[r2SCAN+rVV10] short-circuited Cr(110)/Pca2_1-Hf0.5Zr0.5O2(001)/Cr(110) heterostructure, 8 cation planes thick, ordered alloy, bcc Cr strained to fit the film, abrupt single-domain model, polarization counted from cubic fluorite, polarized from bottom to top, with one O moved from the film's outermost layer into the electrode at the bottom interface, one per 79 Å², neutral cell, planes counted from the interface that the polarization points away from (remark: not checked against measurements; the electrode is strained by up to 5.4%): mean cation Bader charge in cation plane 1 = 2.38 e, mean cation Bader charge in cation plane 2 = 2.66 e, mean cation Bader charge in cation plane 3 = 2.67 e, mean cation Bader charge in cation plane 4 = 2.67 e, mean cation Bader charge in cation plane 5 = 2.67 e, mean cation Bader charge in cation plane 6 = 2.67 e
[r2SCAN+rVV10] a shorted capacitor of monoclinic (P21/c) ZrO2 (001) between Pt(110) electrodes, 8 cation planes thick, clamped to the polar phase's lattice, twofold axis a along the polar phase's long axis, fcc Pt strained to fit the film, abrupt single-domain model, planes counted from an interface, mean of both sides (remark: not checked against measurements; the electrode is strained by up to 5.3%; an electrode reconstructed): mean cation Bader charge in cation plane 1 = 2.55 e, mean cation Bader charge in cation plane 2 = 2.67 e, mean cation Bader charge in cation plane 3 = 2.67 e, mean cation Bader charge in cation plane 4 = 2.67 e
[r2SCAN+rVV10] a shorted capacitor of polar (Pca21) ZrO2 (001) between Ti-ended TiN(111) electrodes, 8 cation planes thick, rock-salt TiN strained to fit the film, abrupt single-domain model, polarization counted from cubic fluorite, with 1/2 O removed and 1/2 N added for each outermost cation at its top interface, polarized away from the top interface, planes counted from the interface that the polarization points away from (remark: not checked against measurements): mean cation Bader charge in cation plane 1 = 2.28 e, mean cation Bader charge in cation plane 2 = 2.68 e, mean cation Bader charge in cation plane 3 = 2.68 e, mean cation Bader charge in cation plane 4 = 2.68 e, mean cation Bader charge in cation plane 5 = 2.68 e, mean cation Bader charge in cation plane 6 = 2.67 e
[r2SCAN+rVV10] ferroelectric o-phase (Pca21) ZrO2 (001) layer between two grounded Ti-terminated TiC (111) contacts, abrupt-interface monodomain model, film of 8 cation planes numbered in the direction P points, TiC (rock salt) epitaxially strained to the film, P vs. cubic fluorite (remark: not checked against measurements; the film became distorted at an interface): mean cation Bader charge in cation plane 1 = 2.24 e, mean cation Bader charge in cation plane 2 = 2.67 e, mean cation Bader charge in cation plane 3 = 2.68 e, mean cation Bader charge in cation plane 4 = 2.68 e, mean cation Bader charge in cation plane 5 = 2.68 e, mean cation Bader charge in cation plane 6 = 2.64 e
[r2SCAN+rVV10] short-circuited TiN(111)/wz-Al0.67Sc0.33N(0001)/TiN(111) heterostructure with each electrode terminated by its Ti plane, 8 cation planes thick, ordered alloy with zigzag chains of the rarer cation, rock-salt TiN strained to fit the film, single domain, with Si in place of all the outermost cations at its top interface, polarized away from the top interface, planes counted from the interface that the polarization points away from (remark: not checked against measurements; the electrode is strained by up to 5.6%; an interface reacted): mean cation Bader charge in cation plane 1 = 1.61 e, mean cation Bader charge in cation plane 2 = 2.20 e, mean cation Bader charge in cation plane 3 = 2.22 e, mean cation Bader charge in cation plane 4 = 2.23 e, mean cation Bader charge in cation plane 5 = 2.23 e, mean cation Bader charge in cation plane 6 = 2.22 e
[r2SCAN+rVV10] t-KNbO3(001) (space group P4mm) between Ir-terminated IrAl(001) electrodes in short circuit, N = 16 cation planes, terminations NbO2 (bottom) and KO (top), IrAl electrodes, CsCl structure, in-plane lattice set by the film, sharp interfaces, single domain, P toward the top interface, planes indexed from the interface that P points away from (remark: not checked against measurements; the electrode is strained by up to 6.1%): mean cation Bader charge in cation plane 1 = 2.59 e, mean cation Bader charge in cation plane 2 = 0.84 e, mean cation Bader charge in cation plane 3 = 2.85 e, mean cation Bader charge in cation plane 4 = 0.83 e, mean cation Bader charge in cation plane 5 = 2.85 e, mean cation Bader charge in cation plane 6 = 0.83 e
[r2SCAN+rVV10] ferroelectric o-phase (Pca21) Hf0.5Zr0.5O2 (001) layer between two grounded Ta-terminated TaN (111) contacts, 8 cation planes thick, ordered alloy, rock-salt TaN strained to fit the film, abrupt single-domain model, polarization counted from cubic fluorite, with 1/2 H added for each outermost cation at its top interface, polarized toward the top interface, planes counted from the interface that the polarization points away from (remark: not checked against measurements; an electrode reconstructed): mean cation Bader charge in cation plane 1 = 2.28 e, mean cation Bader charge in cation plane 2 = 2.66 e, mean cation Bader charge in cation plane 3 = 2.67 e, mean cation Bader charge in cation plane 4 = 2.67 e, mean cation Bader charge in cation plane 5 = 2.67 e, mean cation Bader charge in cation plane 6 = 2.67 e
[r2SCAN+rVV10] metal-ferroelectric-metal stack of (001)-oriented P4mm PbZr0.5Ti0.5O3 and Pd(001) electrodes at zero bias, 16 cation planes thick, ending in (Zr,Ti)O2 below and PbO above, ordered alloy, fcc Pd strained to fit the film, single domain, polarized toward the top interface, planes counted from the interface that the polarization points away from (remark: not checked against measurements): mean cation Bader charge in cation plane 1 = 2.39 e, mean cation Bader charge in cation plane 2 = 1.41 e, mean cation Bader charge in cation plane 3 = 2.45 e, mean cation Bader charge in cation plane 4 = 1.40 e, mean cation Bader charge in cation plane 5 = 2.45 e, mean cation Bader charge in cation plane 6 = 1.40 e
[r2SCAN+rVV10] a shorted capacitor of polar (Pca21) Hf0.5Zr0.5O2 (001) between W(110) electrodes, 8 cation planes thick, ordered alloy, bcc W strained to fit the film, abrupt single-domain model, polarization counted from cubic fluorite, with Hf in place of all the outermost cations at its top interface, polarized away from the top interface, planes counted from the interface that the polarization points away from (remark: not checked against measurements): mean cation Bader charge in cation plane 1 = 2.45 e, mean cation Bader charge in cation plane 2 = 2.67 e, mean cation Bader charge in cation plane 3 = 2.67 e, mean cation Bader charge in cation plane 4 = 2.67 e, mean cation Bader charge in cation plane 5 = 2.67 e, mean cation Bader charge in cation plane 6 = 2.67 e
[r2SCAN+rVV10] a shorted capacitor of polar (Pca21) ZrO2 (001) between Mo(110) electrodes, 8 cation planes thick, bcc Mo strained to fit the film, abrupt single-domain model, polarization counted from cubic fluorite, with 1/2 H added for each outermost cation at its top interface, polarized away from the top interface, planes counted from the interface that the polarization points away from (remark: not checked against measurements): mean cation Bader charge in cation plane 1 = 2.50 e, mean cation Bader charge in cation plane 2 = 2.68 e, mean cation Bader charge in cation plane 3 = 2.68 e, mean cation Bader charge in cation plane 4 = 2.68 e, mean cation Bader charge in cation plane 5 = 2.68 e, mean cation Bader charge in cation plane 6 = 2.68 e
[r2SCAN+rVV10] short-circuited W(110)/Pca2_1-ZrO2(001)/W(110) heterostructure, 8 cation planes thick, bcc W strained to fit the film, abrupt single-domain model, polarization counted from cubic fluorite, with 1/2 O removed and 1/2 N added for each outermost cation at its top interface, polarized away from the top interface, planes counted from the interface that the polarization points away from (remark: not checked against measurements): mean cation Bader charge in cation plane 1 = 2.45 e, mean cation Bader charge in cation plane 2 = 2.68 e, mean cation Bader charge in cation plane 3 = 2.68 e, mean cation Bader charge in cation plane 4 = 2.68 e, mean cation Bader charge in cation plane 5 = 2.68 e, mean cation Bader charge in cation plane 6 = 2.68 e
[r2SCAN+rVV10] short-circuited Mo(110)/Pca2_1-Hf0.5Zr0.5O2(001)/Mo(110) heterostructure, 8 cation planes thick, ordered alloy, bcc Mo strained to fit the film, abrupt single-domain model, polarization counted from cubic fluorite, with Pt in place of the metal of the electrode's first plane at its top interface, polarized toward the top interface, planes counted from the interface that the polarization points away from (remark: not checked against measurements; an electrode reconstructed): mean cation Bader charge in cation plane 1 = 2.47 e, mean cation Bader charge in cation plane 2 = 2.67 e, mean cation Bader charge in cation plane 3 = 2.67 e, mean cation Bader charge in cation plane 4 = 2.67 e, mean cation Bader charge in cation plane 5 = 2.67 e, mean cation Bader charge in cation plane 6 = 2.67 e